r²SCAN+D4 predicts that WSeS (Pnnm, No. 58) has a lattice thermal conductivity along the most conductive direction at 300 K (dispersion-corrected r2SCAN) of 80.3 W/mK.
r²SCAN+rVV10 gives GaSiSe (R-3m, No. 166) (temperature: 300) a lattice thermal conductivity along the most conductive direction at 300 K (dispersion-corrected r2SCAN) of 35.5 W/mK, a κL (avg., isotopically pure, 300 K, r2SCAN-BTE) of 26.92 W/mK, a r2SCAN BTE 4ph share of heat-carrying phonon scattering at T = 300 K of 10.0 %, a phonon MFP at 50% of cumulative κL at 300 K from the Boltzmann transport equation with r2SCAN of 179.7 nm, an aa component of the lattice thermal conductivity tensor at 300 K (BTE with r2SCAN force constants) of 35.52 W/mK and a κL along b at 300 K (r2SCAN, phonon BTE) of 35.52 W/mK.
r²SCAN+rVV10 gives W2Si2AsP5 (P3m1, No. 156) (temperature: 300) a lattice thermal conductivity along the most conductive direction at 300 K (dispersion-corrected r2SCAN) of 89.4 W/mK, a κL (avg., isotopically pure, 300 K, r2SCAN-BTE) of 63.54 W/mK, a r2SCAN BTE 4ph share of heat-carrying phonon scattering at T = 300 K of 8.0 %, a phonon MFP at 50% of cumulative κL at 300 K from the Boltzmann transport equation with r2SCAN of 224.6 nm, an aa component of the lattice thermal conductivity tensor at 300 K (BTE with r2SCAN force constants) of 89.45 W/mK and a κL along b at 300 K (r2SCAN, phonon BTE) of 89.45 W/mK.
r²SCAN+rVV10 gives Nb2SiTe4 (P21/c) (temperature: 300) a lattice thermal conductivity along the most conductive direction at 300 K (dispersion-corrected r2SCAN) of 18.1 W/mK, a κL (avg., isotopically pure, 300 K, r2SCAN-BTE) of 12.58 W/mK, a r2SCAN BTE 4ph share of heat-carrying phonon scattering at T = 300 K of 3.0 %, a phonon MFP at 50% of cumulative κL at 300 K from the Boltzmann transport equation with r2SCAN of 110.4 nm, an aa component of the lattice thermal conductivity tensor at 300 K (BTE with r2SCAN force constants) of 2.70 W/mK and a κL along b at 300 K (r2SCAN, phonon BTE) of 17.28 W/mK.